Computed values

When a (001) slab of V4Pd5 (ca. 7 Å thick) is calculated with r2SCAN, the electronic density of states near the Fermi level (within about 0.2 eV) is 0.950 states/eV per atom.

When a (10-11) film of Cr8Ru5 (about 8 Å thick, with Mo for the outermost Cr) is calculated with HSE06, the electronic density of states near the Fermi level (within about 0.2 eV) is 0.682 states/eV per atom.

When tetragonal WMo8 (space group I4/mmm, tetragonal) is calculated with HSE06, the electronic density of states near the Fermi level (within about 0.2 eV) is 0.427 states/eV per atom.

We ran r2SCAN on an orthorhombic TaV5W6(001) slab (space group Immm, orthorhombic) (6.5 Å thick film) and found that its electronic density of states near the Fermi level (within about 0.2 eV) is 1.050 states/eV per atom.